We ran r2SCAN meta-GGA on V_O near the Al₂O₃/GaAs(001) interface (As-terminated GaAs) (a-Al₂O₃, 5.9 Å from interface 1 = upper As-terminated GaAs(001) surface in contact with Al₂O₃, 3×Al coordination) (remark: one site in one model; shallow levels aren't counted) and found that its stable charge state q for EF anywhere in the GaAs band gap is 0.00 e.